Q: What does r2SCAN with spin–orbit coupling give for negative charge carriers (e⁻) in hexagonal BaMgSiO4 in P63, #173?
A: The S (900 K, doping 1e+18 cm⁻³) is -548 μV/K, the S (900 K, doping 1e+19 cm⁻³) is -351 μV/K and the S (900 K, doping 1e+20 cm⁻³) is -167 μV/K.

Task: estimate the HSE06 with spin–orbit coupling result for negative charge carriers (e⁻) in tetragonal Zn4OF6 in P42/nmc, #137.
Answer: S (900 K, doping 1e+18 cm⁻³) -521 μV/K, S (900 K, doping 1e+19 cm⁻³) -325 μV/K and S (900 K, doping 1e+20 cm⁻³) -145 μV/K

Task: estimate the r2SCAN with spin–orbit coupling result for negative charge carriers (e⁻) in cubic Mg2OsH6 in Fm-3m, #225.
Answer: S (900 K, doping 1e+18 cm⁻³) -734 μV/K, S (900 K, doping 1e+19 cm⁻³) -535 μV/K, S (900 K, doping 1e+20 cm⁻³) -338 μV/K and S (900 K, doping 1e+21 cm⁻³) -151 μV/K

Q: What does HSE06 with spin–orbit coupling give for negative charge carriers (e⁻) in tetragonal SrCa2F6 in I4/mmm, #139?
A: The S (900 K, doping 1e+18 cm⁻³) is -564 μV/K, the S (900 K, doping 1e+19 cm⁻³) is -367 μV/K and the S (900 K, doping 1e+20 cm⁻³) is -180 μV/K.

Q: What does r2SCAN with spin–orbit coupling give for electrons in BiAuOS in C2/m (remark: The undoped crystal's own electrons and holes change the coefficient by 10 μV/K or more up to 10¹⁹ per cm³ at 300 K, up to 10²⁰ at 600 K and up to 10²⁰ at 900 K, and the second set's often at heavier doping and lower temperature too. Those values, of which some even have their sign reversed, hang on the overlap, and on giving electrons and holes the same relaxation time. r2SCAN can close a real gap. HSE06 gives these bands a gap of 0.03 eV)?
A: The S (900 K, doping 1e+18 cm⁻³) is 45 μV/K, the S (900 K, doping 1e+19 cm⁻³) is 40 μV/K and the S (900 K, doping 1e+20 cm⁻³) is -13 μV/K.

Q: What does r2SCAN with spin–orbit coupling give for negative charge carriers (e⁻) in triclinic CsBi2Br7 in P-1, #2?
A: The S (900 K, doping 1e+18 cm⁻³) is -720 μV/K, the S (900 K, doping 1e+19 cm⁻³) is -522 μV/K, the S (900 K, doping 1e+20 cm⁻³) is -322 μV/K and the S (900 K, doping 1e+21 cm⁻³) is -109 μV/K.

Q: What does r2SCAN with spin–orbit coupling give for negative charge carriers (e⁻) in rhombohedral Ba4ZrTi3O12 in R-3m, #166?
A: The S (900 K, doping 1e+18 cm⁻³) is -656 μV/K, the S (900 K, doping 1e+19 cm⁻³) is -459 μV/K, the S (900 K, doping 1e+20 cm⁻³) is -271 μV/K and the S (900 K, doping 1e+21 cm⁻³) is -135 μV/K.

Q: What does r2SCAN with spin–orbit coupling give for hole carriers in tetragonal Cu2HgSiSe4 in I-42m, #121 (remark: The undoped crystal's own electrons and holes change the coefficient by 10 μV/K or more up to 10¹⁸ per cm³ at 300 K, up to 10¹⁹ at 600 K and up to 10²⁰ at 900 K, and the second set's often at heavier doping and lower temperature too. Those values, of which some even have their sign reversed, hang on the gap, and on giving electrons and holes the same relaxation time. r2SCAN usually makes a gap too narrow. HSE06 gives these bands a gap of 0.88 eV)?
A: The S (900 K, doping 1e+18 cm⁻³) is -101 μV/K, the S (900 K, doping 1e+19 cm⁻³) is -16 μV/K, the S (900 K, doping 1e+20 cm⁻³) is 310 μV/K and the S (900 K, doping 1e+21 cm⁻³) is 181 μV/K.

Q: What does HSE06 with spin–orbit coupling give for negative charge carriers (e⁻) in monoclinic AgInF4 in P21/c, #14?
A: The S (900 K, doping 1e+18 cm⁻³) is -541 μV/K, the S (900 K, doping 1e+19 cm⁻³) is -344 μV/K and the S (900 K, doping 1e+20 cm⁻³) is -160 μV/K.

Q: What does r2SCAN with spin–orbit coupling give for negative charge carriers (e⁻) in orthorhombic Ca2MgBiSb in Cmc21, #36 (remark: The undoped crystal's own electrons and holes change the coefficient by 10 μV/K or more up to 10¹⁹ per cm³ at 600 K and up to 10¹⁹ at 900 K, and the second set's often at heavier doping and lower temperature too. Those values hang on the gap, and on giving electrons and holes the same relaxation time. r2SCAN usually makes a gap too narrow. HSE06 gives these bands a gap of 0.35 eV)?
A: The S (900 K, doping 1e+18 cm⁻³) is -38 μV/K, the S (900 K, doping 1e+19 cm⁻³) is -183 μV/K and the S (900 K, doping 1e+20 cm⁻³) is -158 μV/K.

Q: What does HSE06 with spin–orbit coupling give for electrons in SrZnAsF in P4/nmm?
A: The S (900 K, doping 1e+18 cm⁻³) is -519 μV/K, the S (900 K, doping 1e+19 cm⁻³) is -323 μV/K and the S (900 K, doping 1e+20 cm⁻³) is -145 μV/K.

Q: What does HSE06 with spin–orbit coupling give for negative charge carriers (e⁻) in cubic SiO2 in Fd-3m, #227?
A: The S (900 K, doping 1e+18 cm⁻³) is -571 μV/K, the S (900 K, doping 1e+19 cm⁻³) is -374 μV/K and the S (900 K, doping 1e+20 cm⁻³) is -186 μV/K.